Computed values

## Ag1 Cu4 in I4/mmm
r²SCAN results
DOS within ~0.2 eV of EF: 0.286 states/eV per atom

## NbFeIrAl in F-43m, (110) surface, 4.3 Å film
HSE results
DOS within ~0.2 eV of EF: 0.334 states/eV per atom
spin polarisation of the electronic states near the Fermi level: 14.38 %
largest local magnetic moment (spin contribution): 2.887 Bohr magnetons

## C1 Ga2 Ta4, thin film exposing the (100) face, thickness ≈ 7 Å, indices referred to the ordered cell, Ti substituted for the outermost Ta
HSE results
DOS within ~0.2 eV of EF: 0.455 states/eV per atom

## Ge1 Pd1 Pt1 in P4/nmm
MS-B86bl results
DOS within ~0.2 eV of EF: 0.155 states/eV per atom

## Co1 S3 V1 in P2₁/m, (100) surface plane, film 11.6 angstroms in thickness
HSE results
DOS within ~0.2 eV of EF: 0.276 states/eV per atom

## Al6 Nb1 Ti5 in Immm, (001) surface plane, film 5.9 angstroms in thickness
rev-vdW-DF2 results
DOS within ~0.2 eV of EF: 1.042 states/eV per atom

## Hf2Ir in I4/mmm, (001) surface, 20.8 Å film
r²SCAN results
DOS within ~0.2 eV of EF: 0.667 states/eV per atom

## Ta1 V5 W6, thin film exposing the (001) face, ~13 Å slab cut parallel to the {110} planes of the cubic parent structure
r²SCAN results
DOS within ~0.2 eV of EF: 0.842 states/eV per atom

## Ba2 Ca1 Sr1 in P4mm, (110) surface plane, film 6.8 angstroms in thickness
GGA-PBEsol results
remark: doubtful
DOS within ~0.2 eV of EF: 1.487 states/eV per atom

## In1 Pd2 Zn1 in Fm-3m
r²SCAN+D3(BJ) results
DOS within ~0.2 eV of EF: 0.340 states/eV per atom
⟨vF⟩: 10.45 10⁵ m/s

## Fe1 Pt1 Ta4 in P4/mcc, (101) surface plane, film 3.9 angstroms in thickness
HSE results
DOS within ~0.2 eV of EF: 0.533 states/eV per atom

## TaCu2Al in P4mm
r²SCAN-L results
DOS within ~0.2 eV of EF: 0.366 states/eV per atom
⟨vF⟩: 5.960 10⁵ m/s

## tricopper silicide in Pm-3m, (111) surface plane, film 4.2 angstroms in thickness
GGA-PBEsol results
DOS within ~0.2 eV of EF: 0.450 states/eV per atom

## C3 Ta2 Zr1 in C2/c, (010) surface plane, film 4.8 angstroms in thickness
HSE results
DOS within ~0.2 eV of EF: 0.372 states/eV per atom

## N1 Ti1 Zr2 in Immm, (100) surface plane, film 6.6 angstroms in thickness
DFT-LDA results
DOS within ~0.2 eV of EF: 1.251 states/eV per atom

## LaPtGe2 in Cmcm, (001) surface, 4.4 Å film
r²SCAN results
DOS within ~0.2 eV of EF: 0.856 states/eV per atom

## TaRhCoZn in F-43m, (110) surface, 4.2 Å film
GGA-PBEsol results
DOS within ~0.2 eV of EF: 0.552 states/eV per atom
largest local magnetic moment (spin contribution): 0.000 Bohr magnetons

## Ir5Pt in Cmmm, (010) surface, 17.3 Å film
vdW-DF-cx results
DOS within ~0.2 eV of EF: 1.162 states/eV per atom

## V2PdAgS4 in P-3m1
r²SCAN+rVV10 results
DOS within ~0.2 eV of EF: 0.399 states/eV per atom

## Co3 Ir1 Ru1 in Imm2
HSE results
DOS within ~0.2 eV of EF: 0.374 states/eV per atom
spin polarisation of the electronic states near the Fermi level: -28.82 %
largest local magnetic moment (spin contribution): 2.186 Bohr magnetons

## Al1 Au6 Pd2 in C2/m
vdW-DF3-opt2 results
DOS within ~0.2 eV of EF: 0.315 states/eV per atom

## Al1 Y2 Zn1 in P4/mmm, (110) surface plane, film 5.0 angstroms in thickness
WC results
remark: doubtful
DOS within ~0.2 eV of EF: 1.138 states/eV per atom

## Pd8Al, (001) film, about 8 Å thick, with Si for the outermost Al
HSE results
DOS within ~0.2 eV of EF: 0.617 states/eV per atom

## Ga2 Pd1 Ru1 in Fm-3m, (110) surface plane, film 4.3 angstroms in thickness
HSEsol results
DOS within ~0.2 eV of EF: 0.411 states/eV per atom

## Ni1 Ru4 Si5 in C2/m, (100) surface plane, film 11.7 angstroms in thickness
HISS results
DOS within ~0.2 eV of EF: 0.248 states/eV per atom

## Ag2 Cu1 In1 S4 in I-4
HSEsol results
DOS within ~0.2 eV of EF: 0.608 states/eV per atom

## Ru1 Ti2 in Cmcm
r²SCAN+SOC results
DOS within ~0.2 eV of EF: 0.729 states/eV per atom

## Al2 Fe1 Mn1, thin film exposing the (110) face, ~8 Å thick
r²SCAN results
remark: doubtful
DOS within ~0.2 eV of EF: 0.522 states/eV per atom
spin polarisation of the electronic states near the Fermi level: -27.95 %
largest local magnetic moment (spin contribution): 3.440 Bohr magnetons

## Ca4 P1 Sn1 in P4/mmm, (101) surface plane, film 12.3 angstroms in thickness
DFT-LDA results
DOS within ~0.2 eV of EF: 0.528 states/eV per atom

## Co2PtNi3 in Amm2, (010) surface, 6.4 Å film
HSEsol results
remark: doubtful: the run may have ended in a false, metastable or unconverged electronic or spin state
DOS within ~0.2 eV of EF: 0.237 states/eV per atom
spin polarisation of the electronic states near the Fermi level: 6.17 %
largest local magnetic moment (spin contribution): 2.218 Bohr magnetons

## PtNi3 in I4/mmm, (100) surface, 9.0 Å film
HSEsol results
remark: doubtful: the cells may be in different spin or electronic states, so their differences needn't come from the stated change
DOS within ~0.2 eV of EF: 0.260 states/eV per atom
spin polarisation of the electronic states near the Fermi level: -18.10 %
largest local magnetic moment (spin contribution): 1.212 Bohr magnetons

## Cu1 Mo1 Ti1 in P4/nmm, (100) surface plane, film 4.7 angstroms in thickness
HSE results
DOS within ~0.2 eV of EF: 0.548 states/eV per atom